Computed values

When tin(IV) oxide (Cmmm, no. 65) (ε_biaxial = -2.4%, strain plane (110)) is calculated with DFT (LDA), the calculated largest eigenvalue gap in the neighborhood of the Fermi level is 0.955 eV and the calculated HOMO-LUMO gap is 0.955 eV. Experiment gives unstrained SnO2 (P42/mnm) a band gap of 3.5 eV (approximate).
When Hf substituting for Mo in TaWMo2 (Fm-3m) (1 in 16) is calculated with LAK (remark: doubtful: it includes the strain energy of another functional's geometry), the ΔE_sub is 0.86 eV.
When neutral Ni on the Si site (site 1 of 5) in cobalt nickel silicide Co4NiSi10 (C2/m, no. 12) (supercell size: 45 atoms, reference: pure elements) is calculated with DFT (LDA), the defect formation enthalpy ΔHf is 1.29 eV.
We ran DFT-r2SCAN on a (0 0 1)-oriented surface of GeSiN2O (P21, no. 4) (thickness t = 9.6 Å) and found that its valence band maximum below the vacuum level is 6.75 eV.
We ran DFT-PBEsol on a (0 0 1)-oriented surface of B1 zirconium(IV) carbide (thickness t = 4.7 Å) (remark: doubtful) and found that its electron work function is 3.13 eV. Experiment gives ZrC (Fm-3m) a work function of 3.8 eV.
When a two-dimensional crystal of tin rhodium vanadium telluride Sn2RhVTe6 is calculated with optB88-vdW, the magnetic moment per atom is 0.20 μB/atom.
We ran DFT-PBEsol on the tantalum niobium germanide Ta2NbGe6 (C222, no. 21) and found that its density of states within about 0.4 eV of the Fermi energy is 0.337 states/eV per atom and its mixing energy relative to TaGe2 and NbGe2 in the P3212 structure is -1.193 meV/atom.
When a (001)-cut slab of Mg-Cu-Al compound MgCuAl2 (thickness: approx. 7 Å) is calculated with DFT-PBEsol, the electron work function is 3.93 eV.
When Al at the Zr position in tantalum zirconium selenide TaZrSe4 (C2/c, no. 15) (dopant: Al, 25%) is calculated with rev-vdW-DF2, the density of states within about 0.4 eV of the Fermi energy is 0.374 states/eV per atom.
When a (0 1 0)-oriented surface of Pt3S2Se4 (C2/m, no. 12) (thickness t = 3.7 Å) is calculated with DFT-PBEsol, the E_surf is 0.69 J m⁻².
We ran DFT-PBEsol on VTiTaHfSi8 (Cm, no. 8) and found that its density is 6.590 g cm⁻³, its ⟨dNN⟩ is 2.489 Å, its lattice parameter a is 15.33 Å, its b-axis length is 3.546 Å, its lattice constant c is 7.153 Å and its interaxial angle β in the conventional cell is 117.7 deg.
When a (1 1 0)-oriented surface of chalcopyrite copper indium selenide (thickness t = 8.2 Å) is calculated with DFT-PBEsol, the CBM depth below vacuum is 4.39 eV. Experimentally, CuInSe2 (chalcopyrite, I-42d) has an electron affinity of 4.6 eV (p-type).